Calculated properties

1. tetragonal Al4 Cu1 Pt1 in #123, Co substitutional on Cu (Co_Cu), on 1 of 4 sublattice sites: SCAN density of states within about 0.4 eV of the Fermi energy 0.387 states/eV per atom
2. NbWSe3Te in P3m1, neutral Te vacancy, 24-atom cell: rev-vdW-DF2 (remark: doubtful) density of states within about 0.4 eV of the Fermi energy 0.493 states/eV per atom
3. GeSi3C3Sn in Cm, P substituting for Si (next to 4 C), 16.7% P: LDA density of states within about 0.4 eV of the Fermi energy 0.179 states/eV per atom
4. trigonal Ge3 Si2 Sn1 in #156, neutral Ge vacancy (V_Ge) (next to 1 Si and 3 Sn), 24 atoms per supercell: PBEsol density of states within about 0.4 eV of the Fermi energy 0.241 states/eV per atom
5. hexagonal C2 N2 Nb3 Ti1 in #187: PBE density of states within about 0.4 eV of the Fermi energy 0.435 states/eV per atom
6. trigonal ordered W₀.₅Mo₀.₅Al₅ in #149, neutral W on the Al site (W_Al) (site 5 of 5), 36 atoms per supercell: vdW-DF-cx density of states within about 0.4 eV of the Fermi energy 0.263 states/eV per atom
7. monoclinic Hf1 Ta1 Te4 in #10: rev-vdW-DF2 (remark: doubtful: a reported test of magnetic order or of stability may not show what is said of it) density of states within about 0.4 eV of the Fermi energy 0.504 states/eV per atom
8. Zr2Ta5C7 in P-1, neutral C vacancy (site 3 of 4), 28-atom cell: PBEsol density of states within about 0.4 eV of the Fermi energy 0.291 states/eV per atom
9. orthorhombic C1 N2 Nb1 Ti2 in #71: PBEsol density of states within about 0.4 eV of the Fermi energy 0.365 states/eV per atom
10. Heusler LuAu₂In: rSCAN density of states within about 0.4 eV of the Fermi energy 0.358 states/eV per atom
11. rhombohedral ordered Hf₀.₇₅Ti₀.₂₅N in #166, C substitutional on N (C_N) (next to 6 Hf), 25% C-doped: PBEsol density of states within about 0.4 eV of the Fermi energy 0.310 states/eV per atom
12. tetragonal hafnium silicon telluride in #129: optB88-vdW density of states within about 0.4 eV of the Fermi energy 0.232 states/eV per atom
13. Si7C in P-43m: PBE density of states within about 0.4 eV of the Fermi energy 0.064 states/eV per atom
14. C15 LaRu2 in Fd-3m, neutral Ru-on-La antisite, 24-atom cell: PBE density of states within about 0.4 eV of the Fermi energy 1.401 states/eV per atom
15. L12 AlCu₃ in #221: PBEsol (remark: doubtful) density of states within about 0.4 eV of the Fermi energy 0.301 states/eV per atom
16. rhombohedral Ge2 Pb1 Si1 in #160, neutral Ge vacancy (V_Ge) (next to 3 Pb and 1 Si), 28 atoms per supercell: revPBE density of states within about 0.4 eV of the Fermi energy 0.245 states/eV per atom
17. hexagonal molybdenum mononitride in #194, Mn substitutional on Mo (Mn_Mo) (site 1 of 2), on 1 of 16 sublattice sites: r2SCAN density of states within about 0.4 eV of the Fermi energy 0.398 states/eV per atom, spin polarization ratio near the Fermi energy 9.06 %, total spin magnetic moment of the cell 3.608 μB, largest on-site spin moment 3.706 μB
18. Nb3 S3 Se5 Sn1, freestanding sheet: PBEsol density of states within about 0.4 eV of the Fermi energy 0.491 states/eV per atom
19. orthorhombic Mo5 Ti2 in #69, Ta substitutional on Mo (Ta_Mo) (next to 6 Mo and 2 Ti), 10% Ta-doped: r2SCAN density of states within about 0.4 eV of the Fermi energy 0.835 states/eV per atom
20. β-titanium trichloride in #193, neutral Ti self-interstitial (Tiᵢ), 24 atoms per supercell: r2SCAN+rVV10 density of states within about 0.4 eV of the Fermi energy 0.462 states/eV per atom, total spin magnetic moment of the cell 4.046 μB, largest on-site spin moment 1.527 μB
21. orthorhombic In1 Na3 O2 in #47, neutral O vacancy (V_O) (next to 2 In and 4 Na), 24 atoms per supercell: r2SCAN density of states within about 0.4 eV of the Fermi energy 0.225 states/eV per atom
22. HfTi4N5 in R-3m, S substituting for N (site 3 of 3), 20% S: r2SCAN+D3(BJ)-ATM density of states within about 0.4 eV of the Fermi energy 0.478 states/eV per atom
23. orthorhombic Al3 B4 N6 P1 in #44, C substitutional on N (C_N) (site 4 of 6), 8.33% C-doped: PBE density of states within about 0.4 eV of the Fermi energy 0.105 states/eV per atom
24. HfNbAlC in P-3m1, Sc substituting for Hf, 12.5% Sc: PBE density of states within about 0.4 eV of the Fermi energy 0.356 states/eV per atom